TiZr3N4 (I4/mmm, #139), neutral missing N atom (v_N) (next to 1 Ti and 5 Zr), 32-site supercell | r2SCAN | average DOS within approximately ±0.4 eV of the Fermi level 0.382 states/eV per atom
NiRuY2 (P4/mmm, #123), Ca at the Y position (Ca_Y), on 1 of 16 sublattice sites | PBEsol | substitution energy E_sub 1.12 eV
NiPd2Te6 (P-31m, #162) | PBEsol | elastic constant C44 27.10 GPa | ν_VRH 0.303 | polycrystalline longitudinal sound velocity 3.567 km/s | isotropic aggregate V_S 1.895 km/s | Debye temperature from elastic constants 220.7 K
Ca2SnSe4 (Pbam), (010) surface, 5.8 Å film | HSE06 | surface energy 0.58 J/m²
PdCoTiZr (110) surface (P4mm, #99), d_slab = 4.2 Å | PBEsol | average DOS within approximately ±0.2 eV of the Fermi level 1.104 states/eV per atom
Mo2La2O7 (I41/amd, #141), N at the O position (N_O) (next to 4 La), on 1 of 28 sublattice sites | HSE06 | spin polarisation near the Fermi level 100 % | net spin magnetic moment per cell 15 μ_B
IrCdRbCl6 (P312, #149), neutral missing Cl atom (v_Cl), 27-site supercell | PBEsol | net spin magnetic moment per cell 1 μ_B | largest single-site spin moment (m_max) 0.556 μ_B
Ni2Si (P4/nmm) | r2SCAN+rVV10 | average DOS within approximately ±0.2 eV of the Fermi level 0.204 states/eV per atom
La3GeS2 (001) surface (Immm, #71), d_slab = 12.5 Å | rMS-RPBEl | average DOS within approximately ±0.2 eV of the Fermi level 0.347 states/eV per atom
VMoNb2S8 (P-6m2, #187) | r2SCAN+D3(BJ) | a-axis length 3.257 Å | lattice parameter c 24.37 Å
Rh3MnHf4 (P4/mmm, #123), Ni at the Rh position (Ni_Rh) (next to 8 Hf and 6 Rh), on 1 of 12 sublattice sites | PBEsol | average DOS within approximately ±0.4 eV of the Fermi level 0.711 states/eV per atom
Cs2GeSe4 (P-1, #2), neutral missing Cs atom (v_Cs) (site 2 of 2), 28-site supercell | optB86b-vdW | theoretical max. energy gap near E_F 1.698 eV | theoretical E_gap (HOMO-LUMO) 0.000 eV
Hg3CdSe4 (Pmn21, #31), Te at the Se position (Te_Se) (site 1 of 3), on 1 of 16 sublattice sites | LDA (remark: doubtful: it includes the strain energy of another functional's geometry) | substitution energy E_sub 0.23 eV
PtCa6O8 (Fm-3m, #225), neutral missing O atom (v_O) (6-fold site), 30-site supercell | PBEsol | mean outward displacement of first-shell atoms from the defect site 0.048 Å | max. displacement of host atoms 0.059 Å
FeIr3Ga2 (P4/mmm), (101) surface, 11.4 Å film | mBEEF | work function 4.67 eV
ullmannite-type BiIrSe (001) surface, d_slab = 12.6 Å | HSE06 | theoretical min. direct gap 0.849 eV
Ir4Ni5 (I4/mmm), neutral Ir vacancy, 27-atom cell | r2SCAN | average DOS within approximately ±0.4 eV of the Fermi level 1.435 states/eV per atom
Cu3Pt3Co (R3m, #160) | r2SCAN (remark: without LO-TO splitting) | highest-frequency Γ mode without LO–TO splitting 265 1/cm
antiperovskite SnSr3O (Pm-3m, #221), Ge at the Sn position (Ge_Sn), on 1 of 7 sublattice sites | BEEF-vdW (remark: doubtful: it includes the strain energy of another functional's geometry) | substitution energy E_sub 0.53 eV
Zn2GeSiP4 (I-4) | DD-PBE0 | theoretical max. energy gap near E_F 1.627 eV | theoretical E_gap (HOMO-LUMO) 1.627 eV
TaTi2B6 (P-31m, #162), neutral Ta antisite on the Ti site (Ta_Ti), vs. pure elements, 54 atoms/cell | PBEsol | formation enthalpy 1.19 eV
Ni3Pd2PtFe4 (110) surface (P4mm, #99), d_slab = 5.5 Å | HSE06 | theoretical bandgap 0.00 eV
CuAg2FrSe2 (C2/m, #12), neutral missing Ag atom (v_Ag), 24-site supercell | HSE06 | theoretical max. energy gap near E_F 2.375 eV | theoretical E_gap (HOMO-LUMO) 0.058 eV | net spin magnetic moment per cell 1 μ_B | largest single-site spin moment (m_max) 0.211 μ_B
SrLaAuIn (F-43m), neutral La-on-In antisite, 32-atom cell | r2SCAN+SOC | average DOS within approximately ±0.4 eV of the Fermi level 0.660 states/eV per atom
discandium carbide (P-3m1, #164), Re at the Sc position (Re_Sc), on 1 of 18 sublattice sites | vdW-DF2 | average DOS within approximately ±0.4 eV of the Fermi level 0.946 states/eV per atom
Y2SrF8 (P4/mmm, #123), S at the F position (S_F), on 1 of 24 sublattice sites | HSE06 | theoretical max. energy gap near E_F 3.564 eV | theoretical E_gap (HOMO-LUMO) 2.476 eV | net spin magnetic moment per cell 1 μ_B | largest single-site spin moment (m_max) 0.779 μ_B
hexagonal gallium(II) telluride, Cd at the Te position (Cd_Te), on 1 of 16 sublattice sites | HSE06+D3(BJ) (remark: doubtful: it includes the strain energy of another functional's geometry) | substitution energy E_sub 2.77 eV
AgCuNi2Ti8 (I4/mmm, #139) | optPBE-vdW | average DOS within approximately ±0.4 eV of the Fermi level 0.803 states/eV per atom | E_mix (ref. Ti4NiCu and Ti4NiAg, both P4/mmm) 11.03 meV atom⁻¹
CdSnO2 (P1), neutral Sn vacancy (site 1 of 3), 24-atom cell | rev-vdW-DF2 | theoretical max. energy gap near E_F 1.093 eV | theoretical E_gap (HOMO-LUMO) 0.000 eV
Y2La2O (P4/mmm, #123), Gd at the Y position (Gd_Y) (14-fold site), on 1 of 12 sublattice sites | r2SCAN (remark: doubtful: the cells may be in different spin or electronic states, so their differences needn't come from the stated change) | average DOS within approximately ±0.4 eV of the Fermi level 0.899 states/eV per atom
Ta2Fe3Ga (P63/mmc), (10-10) surface, 4.2 Å film | SevenNet-l3i5 (machine-learned potential) | surface energy 2.21 J/m²
rock-salt ZrN (Fm-3m), In substituting for Zr, 1 in 16 | SevenNet-0 (machine-learned potential) | substitution energy E_sub 4.96 eV